DFT results

| Crystal | Symmetry | Case | Theory | Remark | Binding energy (positive if they attract) [eV] |
|---|---|---|---|---|---|
| Ru | P63/mmc | Ti-C pair (Ti on Ru's site and interstitial C), 96-site supercell, 2.07 Å apart, sharing 4 host neighbours, C beside 5 Ru | DFT-r2SCAN | not checked against measurements | 0.497 |